| Crystal | Symmetry | System | Method | Remark | Result |
|---|---|---|---|---|---|
| CaCu5-type Cu5La | - | (10-10) surface | the study of adsorption in HSE06+D4 (starting from r2SCAN's structures) | - | adsorption energy of hydrogen from HSE06 with the D4 dispersion correction -0.89 eV |
| Rh3SbY | I4mm, #107 | (1 1 2) surface | the study of adsorption in HSE06+D4 (starting from r2SCAN's structures) | on one of two sides that nearly tie | adsorption energy of hydrogen from HSE06 with the D4 dispersion correction -1.023 eV |
| BiCuP2S6 | R-3, #148 | (0001) surface | the study of adsorption in HSE06+D4 (starting from r2SCAN+rVV10's structures) | - | adsorption energy of hydrogen from HSE06 with the D4 dispersion correction 1.28 eV |
| chalcopyrite As2MgSn | - | (1 1 0) surface | the study of adsorption in HSE06+D4 (starting from r2SCAN+rVV10's structures) | - | adsorption energy of hydrogen from HSE06 with the D4 dispersion correction -0.11 eV |
| P2Sn2Sr | R-3m, #166 | (0001) surface | the study of adsorption in HSE06+D4 (starting from r2SCAN's structures) | at this coverage | adsorption energy of hydrogen from HSE06 with the D4 dispersion correction 1.09 eV |
| P2RuV | Pmc21, #26 | (1 1 0) surface | the study of adsorption in HSE06+D4 (starting from r2SCAN's structures) | - | adsorption energy of hydrogen from HSE06 with the D4 dispersion correction -0.55 eV; adsorption energy of nitrogen from HSE06 with the D4 dispersion correction -0.33 eV; HSE06-D4 adsorption energy of H relative to that of N -0.23 eV |
| AlCNb2 MAX phase | P63/mmc, #194 | (10-10) surface | the study of adsorption in HSE06+D4 (starting from r2SCAN's structures) | - | adsorption energy of hydrogen from HSE06 with the D4 dispersion correction -0.75 eV |
| Ti3P-type SiTa3 | - | (1 1 0) surface | the study of adsorption in HSE06+D4 (starting from r2SCAN's structures) | - | adsorption energy of hydrogen from HSE06 with the D4 dispersion correction -1.13 eV |
| HfSbZr2 | I-4, #82 | (1 1 0) surface | the study of adsorption in HSE06+D4 (starting from r2SCAN's structures) | - | adsorption energy of hydrogen from HSE06 with the D4 dispersion correction -1.38 eV; HSE06-D4 adsorption energy of OH -2.52 eV; E_ads(H) − E_ads(OH) (HSE06+D4) 1.14 eV |
| AgCu9 | Pmmm, #47 | (0 0 1) surface | the study of adsorption in HSE06+D4 (starting from r2SCAN's structures) | - | adsorption energy of hydrogen from HSE06 with the D4 dispersion correction -0.24 eV; adsorption energy of sulfur from HSE06 with the D4 dispersion correction -2.06 eV; HSE06-D4 adsorption energy of H relative to that of S 1.82 eV |
| In2SbTi5 | I4/mcm, #140 | (1 1 0) surface | the study of adsorption in HSE06+D4 (starting from r2SCAN's structures) | - | adsorption energy of hydrogen from HSE06 with the D4 dispersion correction -0.805 eV |
| ZnAlSbTe | Pmn21 | (010) surface, slab: large | the study of adsorption in HSE06+D4 (starting from r2SCAN+rVV10's structures) | - | adsorption energy of hydrogen from HSE06 with the D4 dispersion correction 1.47 eV |
| Ho2Hg3Pb3 | Pmmm | (112) surface | the study of adsorption in HSE06+D4 (starting from r2SCAN's structures) | - | adsorption energy of hydrogen from HSE06 with the D4 dispersion correction -0.08 eV |
| GaRu2Y2 | Immm, #71 | (0 0 1) surface | the study of adsorption in HSE06+D4 (starting from r2SCAN's structures) | - | adsorption energy of hydrogen from HSE06 with the D4 dispersion correction -0.77 eV |
| Ga2SiS | I-42d | (102) surface, slab: large | the study of adsorption in HSE06+D4 (starting from r2SCAN's structures) | - | adsorption energy of hydrogen from HSE06 with the D4 dispersion correction -0.26 eV |
| SZn2Zr4 | C2/m, #12 | (3 1 -1) surface | the study of adsorption in HSE06+D4 (starting from r2SCAN's structures) | - | adsorption energy of hydrogen from HSE06 with the D4 dispersion correction -1.35 eV; adsorption energy of nitrogen from HSE06 with the D4 dispersion correction -3.27 eV; HSE06-D4 adsorption energy of H relative to that of N 1.92 eV |
| Hf2N3Ti | I4/mmm, #139 | (1 1 0) surface | the study of adsorption in HSE06+D4 (starting from r2SCAN's structures) | - | adsorption energy of hydrogen from HSE06 with the D4 dispersion correction -0.547 eV |
| RbS8Zr5 | C2/m, #12 | (2 0 -1) surface | the study of adsorption in HSE06+D4 (starting from r2SCAN's structures) | - | adsorption energy of hydrogen from HSE06 with the D4 dispersion correction 0.18 eV |
| Ni2Mn3O8 | C2/m | (100) surface | the study of adsorption in HSE06+D4 (starting from r2SCAN's structures) | - | adsorption energy of hydrogen from HSE06 with the D4 dispersion correction -0.70 eV |
| LaGaTe2 | P21/m | (011) surface | the study of adsorption in HSE06+D4 (starting from r2SCAN's structures) | - | adsorption energy of hydrogen from HSE06 with the D4 dispersion correction 0.50 eV |
| CuBeGaSe3 | Cm | (010) surface | the study of adsorption in HSE06+D4 (starting from r2SCAN's structures) | at this coverage | adsorption energy of hydrogen from HSE06 with the D4 dispersion correction 0.84 eV |
| AlGeRu2 | Fm-3m, #225 | (1 1 0) surface | the study of adsorption in HSE06+D4 (starting from r2SCAN's structures) | - | adsorption energy of hydrogen from HSE06 with the D4 dispersion correction -0.74 eV; HSE06-D4 adsorption energy of CO -2.35 eV; E_ads(H) − E_ads(CO) (HSE06+D4) 1.61 eV |
| DyMo6Se8 | R-3, #148 | (11-20) surface | the study of adsorption in HSE06+D4 (starting from r2SCAN's structures) | - | adsorption energy of hydrogen from HSE06 with the D4 dispersion correction -0.05 eV |
| BMo3 | Cmcm, #63 | (0 1 0) surface | the study of adsorption in HSE06+D4 (starting from r2SCAN's structures) | - | adsorption energy of hydrogen from HSE06 with the D4 dispersion correction -1.44 eV |